Compound; Space group; Theory; Remark; ΔE_f [eV per atom]
monoclinic ZrHfMg2N4; P2/m; PET-OMAD-S+D3(BJ) (machine-learned potential); -; -1.7
tetragonal Cd4PbS5; I4/mmm; r²SCAN+rVV10; doubtful: it includes the strain energy of another functional's geometry; -0.7
tetragonal Rb2SI4; I4/mmm; MACE-MPA-0+D3(BJ) (machine-learned potential); -; -1.1
Ca2ZnO3; P-3m1; RPA@r²SCAN; doubtful: it includes the strain energy of another functional's geometry; -2.7
rhombohedral Cu3TeS3F; R3m; PBEsol+D3; -; -0.4
monoclinic HfNb2O6; C2/c; GGA-PBEsol; -; -2.9
tetragonal CdPb4S5; I4; r2SCAN meta-GGA; -; -0.7
YInI; P-3m1; r²SCAN+D3(BJ); -; -1.2
orthorhombic ZnAu2Mg3; Cmmm; TPSS; doubtful: it includes the strain energy of another functional's geometry; -0.4
rhombohedral Zn7S3SeTe3; R3m; GGA-PBEsol; -; -0.3
tetragonal CuPdHf; I4mm; HSE06 hybrid DFT; -; -0.6
tetragonal Al4CuCo3; P4/mmm; r2SCAN meta-GGA; -; -0.5